Calculated properties

When CH3Cl adsorbed on Al/Cu-terminated θ-CuAl2 (101) slab is calculated with rev-vdW-DF2, the largest C-H bond length inside the adsorbate is 1.10 angstrom and the internal C-Cl bond length of the adsorbate is 1.80 angstrom.

When CH3OH adsorbed on CH2CHCHCH2-precovered Ru(0001) with 2.0 CH2CHCHCH2 per nm² (in-plane cell area 1.02 nm²) is calculated with rev-vdW-DF2, the largest C-H bond length inside the adsorbate is 1.11 angstrom, the internal C-O bond length of the adsorbate is 1.44 angstrom and the internal O-H bond length of the adsorbate is 0.99 angstrom.